First-principles data

Formula & Symmetry & Case & Functional & Remark & Thermoelectric power at 900 K and a carrier density of 1e+18 cm⁻³ [μV K⁻¹] & Thermoelectric power at 900 K and a carrier density of 1e+19 cm⁻³ [μV K⁻¹] & Thermoelectric power at 900 K and a carrier density of 1e+20 cm⁻³ [μV K⁻¹] & Thermoelectric power at 900 K and a carrier density of 1e+21 cm⁻³ [μV K⁻¹] \\
\hline
SrCaO$_{2}$ & #141 & conduction-band electrons & r²SCAN + spin-orbit coupling & - & -662 & -464 & -273 & -106 \\
Ca$_{2}$BiO$_{2}$(AsO$_{4}$) & #36 & conduction-band electrons & r²SCAN + spin-orbit coupling & - & -687 & -488 & -290 & -93 \\
Ba4Nb2TeO12 & R3m & holes & HSE06 + spin-orbit coupling & The holes are so heavy that they may hop rather than move in bands, which the calculation assumes & 840 & 642 & 443 & 242 \\
NbNiAs & #62 & conduction-band electrons & HSE06 + spin-orbit coupling & - & 3 & 3 & -3 & -48 \\